* 4H-silicon carbide in P6₃mc, hexagonal, complex of N replacing C and a N interstitial (N_C–Nᵢ), 4H polytype, charge +1, Cs symmetry, local vibrational mode: the 2nd highest of 5: RPBE at r2SCAN's lattice mode frequency (harmonic) 1054 1/cm
* RhAl in Pm-3m, Ge on Rh's site: optB86b-vdW on r2SCAN geometries (remark: not checked against measurements) defect formation energy of dissolved Ge, chemical potentials fixed by bulk Ge and bulk Rh 3.60 eV
* amorphous SiO₂ with 1.4 × 10¹⁴ free OH groups/cm², etch step (*O)SiF3 + HCl(g) → *OH + SiClF3(g) (HCl breaking the last Si-O back bond; once the site has reacted with 2 HF), at the Si that starts bonded to F at 1.56, F at 1.57, F at 1.58 and O at 1.59 Å, whose 1.59 Å bond breaks, 1.45 nm² cell: HSE06-D3(BJ)//r2SCAN+rVV10 with a CCSD(T) cluster correction (remark: r2SCAN+rVV10 missed its lab check on barriers; one patch of a glass that a learned potential made; one site of one small amorphous model; the surface is metastable, as it has a lower form) forward barrier from the adsorbed state 1.55 eV, ΔE‡ measured from the separated reactants 1.33 eV, reverse barrier from the adsorbed products 1.07 eV, overall E_a (max. rise from any state to a later one, incl. desorption) 1.55 eV
* amorphous indium-zinc oxide (1:1 In:Zn), In atom (bonded to 5 O at 2.08 to 2.20 Å), defect-free, quenched sample 6: r²SCAN (remark: such values missed their lab check, which had only other elements; a learned potential made the glass; the sign means little, as η is near 1) C_Q(¹¹⁵In) 145 MHz, η (EFG) 0.92
* amorphous Al2O3 with 7.2 F per nm², etch step *AlF2 + HF(g) → *AlF2-F + H (on 1 O) (HF splitting its H-F bond), at a site with one Al that starts bonded to F at 1.65, F at 1.72, O at 1.79 and O at 1.82 Å, 1.11 nm² cell: rev-vdW-DF2//r2SCAN+rVV10 (remark: not checked against measurements; one patch of a glass that a learned potential made; one site of one small amorphous model; the surface is metastable, as it has a lower form) energy of adsorption before reaction (negative = favourable) -0.92 eV, E_rxn (product minus isolated reactants) -0.91 eV
* short-circuited Ru(0001)/Hf₀.₅Zr₀.₅O₂(111)/Ru(0001) capacitor with a polar Pca2_1 film, 6 cation planes thick, ordered alloy, hcp Ru strained to fit the film, abrupt single-domain model, polarization counted from cubic fluorite, with Ge in place of all the outermost cations at its top interface: LDA on r2SCAN+rVV10 geometries (remark: not checked against measurements) Φ_Bn(P↑) − Φ_Bn(P↓), averaged over both interfaces -0.17 eV, energy difference between polarization states (up minus down) -0.47 J/m^2
* reaction NiCp(NO)* → Ni(cyclo[CCHCHCHCH])(NO)* + H* on Ni-terminated δ-Ni2Si(100) (axes b < a < c) precovered with 22.9 Ni per nm², 1.05 nm² cell: RPBE//rev-vdW-DF2 (remark: the program warned about an electronic state) transition-state energy relative to the adsorbed reactant 1.13 eV, apparent activation energy relative to the gas-phase reactant -0.70 eV, transition-state destabilization relative to the clean surface, both energies referenced to the gas (positive = less stable) -0.58 eV
* H_i near the SiO₂/Si₀.₅Ge₀.₅(001) interface, Si₀.₅Ge₀.₅ coherently strained to Si, 4.0 Å into the Si0.5Ge0.5 from interface 2, bonded to 2 Si at charge +1, bonded to 1 Si at charge -1: HSE06 (remark: one site in one model; its depth differs with its charge) net spin moment of the cell at charge +1 0.00 μB, nearest-neighbor distance of the H atom, to Si, charge state +1 1.582 Å, partial charge of the hydrogen atom from intrinsic atomic orbitals, charge state +1 -0.19 e
* c-silicon, complex of a substitutional Ga atom and a substitutional Ga atom (GaSi–GaSi), net spin 0 μB at charge 0 and 1 μB at charge -1: r²SCAN (remark: such values missed their lab check) full width at half maximum of the emission band at 0 K for electron capture at charge 0 0.17 eV, PL band width W(0 K) for hole capture by the -1 state 0.09 eV
* step MoF₅* + SiH₃* → MoF₄* + SiH₃F* on the Mo/Si-terminated (110) facet of tetragonal MoSi₂: harmonic transition-state theory on r2SCAN+rVV10//rev-vdW-DF2 (remark: the same calculation in rev-vdW-DF2 missed its lab check on barriers; a lower path, on which other bonds change too, may exist) common logarithm of the rate constant of the forward reaction in s⁻¹ per site, at 200 °C and unit coverages 4.2, common logarithm of the rate constant of the forward reaction in s⁻¹ per site, at 300 °C and unit coverages 5.6, common logarithm of the rate constant of the forward reaction in s⁻¹ per site, at 400 °C and unit coverages 6.7, log10 k_b (s⁻¹ per site, unit coverages) at 300 °C -4.9
* amorphous InGaZnO4 of low density (5.53 g/cm³), nearest metal to an H on metal at an O vacancy holding one H (charge -1; with two electrons trapped on metals): LAK ΔSCF on r2SCAN geometries (remark: not checked against measurements; a learned potential made the glass; some sites may ionize in a larger cell; some sites aren't minima in HSE06; most sites are probably less stable than at charge +1) 1-standard-deviation spread of the In 3d XPS chemical shift over the 4 sites at which that atom is indium 0.15 eV
* monoclinic hafnia, complex of S replacing O and S replacing O (SO–SO), charge +1, spin 1/2, on the O site with 3 Hf at a mean 2.08 Å and the O site with 3 Hf at a mean 2.08 Å, about C1 symmetry, nucleus: Hf with 6 O at 2.04 to 2.25 Å and 1 S at 2.55 Å, 5.09 Å from the atom with the most spin: DD-PBE0 on HSE06 geometries (remark: this charge is never the stable one; the isotropic part lacks core polarization) ¹⁷⁷Hf Fermi contact hyperfine interaction 89.3 MHz, axial part (A∥ − A_iso)/2 of the ¹⁷⁷Hf hyperfine tensor 9.81 MHz
* antimony-doped AlN, hexagonal BN-like polymorph with planarity enforced, 4.17% cation-site doping, stress-free, one quasi-random Al46Sb2N48 cell: LDA (remark: not checked against measurements) ΔE vs. wurtzite (B4) 231.6 meV per formula unit
* a single Mg adatom at a B step (with a triangular microfacet) of Hf(0001): transition-state theory on RPBE with PBEsol's prefactor (remark: the same calculation in r2SCAN+rVV10 missed its lab check on barriers; the program warned about an electronic state) per-path rate constant for interlayer hopping down the step at 25 °C 3.7 s⁻¹, per-path rate constant for interlayer hopping down the step at 100 °C 930 s⁻¹, per-path rate constant for interlayer hopping down the step at 250 °C 510000 s⁻¹, per-path rate constant for interlayer hopping down the step at 400 °C 1.7e+07 s⁻¹
* amorphous indium-zinc oxide (1:5 In:Zn), hydroxyl's O at interstitial H (charge -1; with two electrons trapped on metals): r2SCAN ΔSCF (remark: a learned potential made the glass; most sites may ionize in a larger cell; some sites include a lasting rearrangement of the glass; most sites are probably less stable than at charge +1) dispersion (1 s.d.) of oxygen 1s core-level shifts among 24 sites 0.49 eV
* an adlayer of atomic O on Rh(100), 1.16 nm² cell: r2SCAN+rVV10//rev-vdW-DF2 average formation energy per adsorbate at a coverage of 0.9 nm⁻², relative to gas-phase O₂ -2.32 eV, average formation energy per adsorbate at a coverage of 2.6 nm⁻², relative to gas-phase O₂ -2.32 eV
* ScF3(100) at its fivefold site, ligand transfer F* + AlCl(CH3)2 → CH3* + AlFCl(CH3), which hands CH3 to a top Sc atom (originally bonded to 5 F; already with 2 CH3 in place of as many F), 1.62 nm² cell: r2SCAN+rVV10 (remark: this method missed its lab check on barriers; a lower path may exist; other bonds change too) reverse barrier from the adsorbed products 0.06 eV
* gas-phase proton-transfer reaction SiClI₂CH₃ + HI → SiClI₃ + CH₄: transition-state theory with Eckart tunneling on PW6B95-D3(BJ)//ωB97X-D3(BJ) (remark: the same calculation in ωB97M-V missed its lab check on rates) log10 of the high-pressure-limit rate constant (cm³ molecule⁻¹ s⁻¹) at 100 °C -42.5, log10 of the high-pressure-limit rate constant (cm³ molecule⁻¹ s⁻¹) at 200 °C -36.5, log10 of the high-pressure-limit rate constant (cm³ molecule⁻¹ s⁻¹) at 300 °C -32.6, log10 of the high-pressure-limit rate constant (cm³ molecule⁻¹ s⁻¹) at 400 °C -29.9
* amorphous In-Zn oxide (In:Zn = 1:2), In atom (bonded to 5 O and 1 H; to 6 O without the defect; 2.37 Å from the defect) at an O vacancy with one H 2.5 Å away (charge -1; as H on metal; the missing O was bonded to 1 In and 3 Zn; the metals nearest to the vacant site are In at 1.6 Å, Zn at 1.8 Å, Zn at 1.8 Å, Zn at 2.1 Å and In at 3.4 Å): LAK on r2SCAN geometries (remark: such values missed their lab check, which had only other elements; a learned potential made the glass; it may ionize in a larger cell; metals trap two of the electrons, and in HSE06 such forms are almost never as stable as charge +1) C_Q(¹¹⁵In) 276 MHz
* hydroxylated monoclinic ZrO2(-111), with 4.5 bridging OH per nm², surface O atom (bonded to 2 Zr, and to Zr of the adsorbate; 0.3 Å below the adsorbate-free surface's top heavy atom; one of 2 alike) beside the adsorbed product of the step O-H* + (O)2Zr(C5H5)(NMe2)* → (O)3Zr(C5H5)* + HNMe2 (earlier: ZrCp(NMe2)3 binds at O-H and loses NMe2 as HNMe2, then the grafted group loses NMe2 as HNMe2 to another O-H), coverage 0.75 per nm²: PBEsol ΔSCF on r2SCAN+rVV10 geometries (remark: its lab check passed, but had no case like this; the product may have lower forms) binding energy E_b of the oxygen 1s level with respect to the vacuum level of the surface without adsorbates (calibrated to one measured line) 534.99 eV, ΔE_B(O 1s) relative to the substrate line 0.16 eV
* wurtzite GaN in P63mc, Mn on Ga's site next to interstitial N, charge -1, spin 2, about Cs symmetry, nucleus: Ga with 4 N at 1.89 to 1.96 Å, 3.21 Å from the atom with the most spin, mean of 2 alike: r2SCAN on HSE06 geometries (remark: the isotropic part lacks core polarization; in a test radical the isotropic part was over 25% off the all-electron value) Fermi contact term for ⁶⁹Ga 9.65 MHz, ⁶⁹Ga anisotropic hyperfine parameter b (A∥ = a + 2b) 0.46 MHz
* interstitial chlorine in amorphous indium gallium zinc oxide (In:Ga:Zn = 1:4:1): HSE06 (remark: a learned potential made the glass; not checked against measurements; a lower hop is often missed; one hop doesn't show how mobile it is) σ(E_m,min) over sites, Cl single hop, q = -1 0.59 eV
* La,H-codoped polar orthorhombic HfO₂ (Pca2₁) with La on 3.12% of cation sites and H on 1.56% of anion sites, stress-free, one quasi-random Hf31LaO63H cell: GGA-PBEsol (remark: not checked against measurements) one third of the trace of the optical dielectric tensor 5.14
* beta-Si3N4 in P63/m, C on N's site next to interstitial H, on the N site with 3 Si neighbours at a mean 1.73 Å, net spin 0 μB at charge +2 and 1 μB at charge +1, in a metastable form at charge +1: r²SCAN (remark: one charge is never the lowest (negative U); the pair isn't bound at some charges; one charge would lose its carrier to a band; this method missed its lab check) ε(+1/+2) − E_v -0.39 eV, E_c − ε(+1/+2) 5.38 eV
* rutile germania, complex of F replacing O and Si replacing Ge (FO–SiGe), charge +1, C2v symmetry, local vibrational mode: the 2nd highest of 2, in a phonon gap: r²SCAN (remark: may lie within the host's longitudinal optical band) fractional contribution of the defect's silicon atom to the kinetic energy of the mode 0.14, fraction of the mode's kinetic energy on a nearby Ge atom (larger contribution of 2 such atoms) 0.12, fraction of the mode's kinetic energy on a nearby Ge atom (smaller contribution of 2 such atoms) 0.11, fraction of the mode's kinetic energy on one O atom 1.70 Å from the defect Si atom 0.10, highest single-atom kinetic energy fraction of the mode among 4 O neighbors at 1.77 Å from the defect Si atom 0.08, proportion of the vibrational mode's kinetic energy carried by an O neighbour 1.77 Å away from the Si of the defect (2nd greatest share of 4 such neighbours) 0.07
* the gas-phase abstraction Pt(CH3)3Cp + Cl → Pt(CH2)(CH3)2Cp + HCl: PW6B95-D3(BJ)//ωB97X-D3(BJ) (remark: the same calculation in ωB97M-V missed its lab check on transition metals' reaction enthalpies) enthalpy change from reactants to products at 298 K -14.8 kJ mol⁻¹
* C₂H₂* + O* → CHC* + OH* step on the (100) surface of Ir: harmonic transition-state theory on r2SCAN+rVV10//rev-vdW-DF2 (remark: the same calculation in rev-vdW-DF2 missed its lab check on barriers) common logarithm of the rate constant of the forward reaction in s⁻¹ per site, at 200 °C and unit coverages -0.2, common logarithm of the rate constant of the forward reaction in s⁻¹ per site, at 300 °C and unit coverages 2.1, common logarithm of the rate constant of the forward reaction in s⁻¹ per site, at 400 °C and unit coverages 3.7, log10 k_b (s⁻¹ per site, unit coverages) at 300 °C 2.6
* a shorted capacitor of wurtzite Ga0.67Sc0.33N (0001) between Al-ended RuAl(001) electrodes, 8 cation planes thick, ordered alloy with zigzag chains of the rarer cation, CsCl-type RuAl strained to fit the film, abrupt single-domain model, planes counted from the interface that the polarization points away from: r2SCAN+rVV10 (remark: not checked against measurements) average Bader charge of the cations in cation plane 7 1.68 e, average Bader charge of the cations in cation plane 8 1.14 e
* aqueous cleavage of the Si-O bond of Si(CH3)2-O in the ring Si(CH3)2O(SiH2O)3 (a cluster model of a low-k organosilicate) by water, 3 further explicit waters, in pure water, an alternative to the lowest path found, associative path: r2SCAN-D4/SMD//B3LYP-D4 (remark: this method missed its lab check) effective activation Gibbs energy at 25 °C (maximum rise above the lowest preceding minimum, reactants included) 128.6 kJ mol⁻¹
* Si dangling bond (backed by two Si and one O) with As in place of the Si near the interface of HfO2/SiO2 on Si(001), 0.5 Å into the Si from interface 4, the lower (001) face of Si against SiO2: HISS (remark: one site in one model; shallow levels aren't counted) most stable charge state over the full Si bandgap 0.00 e
* amorphous phase of As₂Se₃, reaction As-Se + HF → As-F + H-Se of one molecule with one As-Se bond, at one 2.4 Å bond picked as typical, with the attacked As bonded to 3 Se, and the leaving Se to 2 As at an angle of 106° to the bond: r2SCAN+rVV10 (remark: this method missed its lab check on reaction energies; a learned potential made the glass) ΔG_r (T = 25 °C, p_i = 1 bar for every gas) 0.75 eV, ΔG_r (T = 400 °C, p_i = 1 bar for every gas) 1.25 eV, ΔG_r (T = 900 °C, p_i = 1 bar for every gas) 1.88 eV
* ruthenium in P6₃/mmc, hexagonal, Mn–Mn solute pair (both atoms on Ru lattice sites), 96-site supercell, 2.67 Å apart, on lattice sites 2.65 Å apart, sharing 4 host neighbours, antiparallel moments: RPBE on rescaled r2SCAN geometries (remark: the same calculation in r2SCAN missed its lab check on indium's pairs in Cu and Ag; the functionals find different magnetic states) E_bind (> 0 attractive, < 0 repulsive) 0.039 eV